First-principles data

LAK ΔSCF on r²SCAN geometries gives an In atom (with a share of the trapped electrons; neighbours O at 2.18, 2.21 and 2.21 Å; nearest metal Zn at 2.65 Å; 3.98 Å from the defect) at an O vacancy holding one H (charge -1; as H on metal; the missing O was bonded to 2 In and 2 Zn; nearest metals Zn at 1.8 Å, Zn at 1.9 Å, In at 2.1 Å, In at 2.5 Å and Zn at 3.6 Å) in amorphous In-Ga-Zn-O (In:Ga:Zn = 4:2:3) (remark: not checked against measurements; a learned potential made the glass; it may ionize in a larger cell; metals trap two of the electrons, and in HSE06 such forms are almost never as stable as charge +1; without the cell's charged background, about 0.2 eV higher per unit of positive charge) a core-level In 3d binding-energy shift (relative to its element's mean in the defect-free film) of -0.32 eV.